Compound; System; Theory; Remark; Result
α-cristobalite SiO2(101) with 4.9 single silanols per nm²; etch step (*O)3Si(CF3) + HCl(g) → (*O)3SiCl + CHF3(g) (HCl replacing CF3), 1.63 nm² cell; r²SCAN+rVV10; charges from the smooth valence density; "Bader charge of the reacting Si atom at the transition state 3.14 e; Bader charge of the reacting C atom at the transition state 1.73 e; Bader charge of the reacting Cl atom at the transition state -0.63 e; Bader charge of the reacting H atom at the transition state 0.08 e"
amorphous Si3N4 with surface densities of 4.3 NH2 and 4.3 NH per nm²; "reaction [C3H4F3S]* + MoCl5 → Cl* + [C3H4F3S]MoCl4 at a full inhibitor layer of CF3C2H4SH (bound by CF3C2H4SH + NH2* → C3H4SF3* + NH3; 3.4 per nm²), supercell area of 1.16 nm²"; r²SCAN+rVV10; "an unconfirmed saddle; one patch of a glass that a learned potential made; the slab has a lower form"; "Bader charge of the reacting Si atom at the transition state 2.97 e; Bader charge of the reacting S atom at the transition state -0.32 e; Bader charge of the reacting Mo atom at the transition state 2.00 e; Bader charge of the reacting Cl atom at the transition state -0.63 e"